Simulation summary

Formula & System & Theory & Remark & Result \\
\hline
near-interface O interstitial in the m-HfO$_{2}$(001)/a-SiO$_{2}$ stack & 5.1 Å into the monoclinic HfO2 from interface 2, bonded to 3 Hf + 1 O at charge +2, bonded to 3 Hf at charge -2 & HSE06 & one site in one model; the defect moves or rebonds away from this site; this method missed its lab check & disproportionation energy U_eff for 2 D^q → D^(q+1) + D^(q−1), q = 0 1.30 eV; disproportionation energy U_eff for 2 D^q → D^(q+1) + D^(q−1), q = -1 -0.53 eV \\
(10$\bar{1}$0) surface of fluorinated wurtzite-type ZnO, 11.9 F atoms/nm² & ligand transfer F* + SiI4 → I* + SiFI3, which hands I to a top Zn atom (originally bonded to 4 F and 1 O), cell area 1.34 nm² & rev-vdW-DF2//r2SCAN+rVV10 & not checked against measurements; the surface is metastable, as it has a lower form & E$_{ads}$ of the reactant prior to reaction (more negative = stronger binding) -0.51 eV; reaction energy from the separated reactants to the separated products -1.29 eV; reaction energy to the adsorbed products, referenced to the separated reactants, excluding desorption -1.71 eV; desorption energy of the gaseous reaction product 0.42 eV \\
Ti(CH$_{3}$)Cl$_{3}$(a) → Ti(CH$_{2}$)Cl$_{3}$(a) + H(a) on Ti$_{5}$Si$_{3}$(0001)-Si/Ti & - & r2SCAN+rVV10//rev-vdW-DF2 & this method puts whole depositions too far uphill; run without spin, with rev-vdW-DF2's change with spin added; the program warned about an electronic state & ΔE$_{rxn}$ (species adsorbed separately) -1.30 eV \\
a-InGaZnO (In:Ga:Zn = 4:1:1) & O atom (bonded to 3 In; 3.53 Å from the defect) at an O vacancy holding one H (charge -1; as H on metal; the missing O was bonded to 2 In, 1 Ga and 1 Zn; nearest metals In at 1.7 Å, Ga at 1.8 Å, Zn at 2.3 Å, In at 2.5 Å and Zn at 3.8 Å) & HSE06 on r2SCAN geometries & such values missed their lab check; a learned potential made the glass; metals trap two of the electrons, and in HSE06 such forms are almost never as stable as charge +1 & NQCC C_Q for ¹⁷O 4.32 MHz \\
non-crystalline SiO$_{2}$ carrying 4.1 fluorine atoms per nm² of surface & C atom (bonded to 3 H and N; one of 6 alike) of intact adsorbed HfCp(NMe2)3, adsorption density 0.69 nm⁻² & r2SCAN ΔSCF on r2SCAN+rVV10 geometries & its lab check passed, but had no case like this; one small patch, and a learned potential made the glass; the surface is metastable, as it has a lower form & C 1s binding energy (referenced to the vacuum level of the adsorbate-free surface, calibrated to one measured line) 291.33 eV \\
gaseous GeMeI & name: iodo(methyl)germanium & G0W0@ωB97X-D3(BJ)//ωB97X-D3(BJ) & - & BE of occupied level 1 (levels counted from the highest, degeneracies grouped) 8.8 eV; BE of occupied level 2 (levels counted from the highest, degeneracies grouped) 9.9 eV; BE of occupied level 3 (levels counted from the highest, degeneracies grouped) 11.1 eV; BE of occupied level 4 (levels counted from the highest, degeneracies grouped) 14.5 eV; BE of occupied level 5 (levels counted from the highest, degeneracies grouped) 16.0 eV \\
Mn substituting for Al at the coincidence interface of Al-terminated θ-CuAl2(001) with Ti(0001) & substitution on the most open Al site at one solute atom per 1.08 nm², 3:15 surface-cell supercell, twisted 15°, Ti strained by 0.1% and -3.6% & r2SCAN & not checked against measurements; an idealized interface, with no sites tried inside the Ti; the partner has distorted; the host has moments that may be an artifact; the interface was relaxed in a higher electronic state & ΔE$_{seg}$ from a substitutional site in bulk CuAl$_{2}$ (negative = attractive) 0.23 eV \\
indium segregated at the Cu(111)∥Ti(0001) coincidence interface & area per solute 0.66 nm², surface cell ratio 4:3, relative rotation 30°, residual Ti strain -0.6% / -0.6% & r2SCAN & not checked against measurements; an idealized interface, with no sites tried inside the Ti; the conductor would break within itself first & surface segregation energy, substitutional solute in bulk Cu to the Cu fracture surface, negative if bound -1.23 eV \\